With RPBE//r²SCAN+rVV10, we obtain for a rearranged form of bare β-Si3N4(0001), after replacing 5.3 N per nm² by 3 F each (1.50 nm² cell) (remark: a rebuilt layer, which a real surface needn't reach) a surface-modification-induced change in vacuum level relative to the electrostatic potential at the slab center of 1.30 eV.
With HSE06//r²SCAN+rVV10, we obtain for F adsorbed on clean InP(110), coverage 20.4 nm⁻² (1.47 nm^2 surface supercell) (remark: a rebuilt layer, which a real surface needn't reach; r2SCAN+rVV10 missed its lab check on level shifts) a surface-modification-induced change in vacuum level relative to the electrostatic potential at the slab center of 0.38 eV.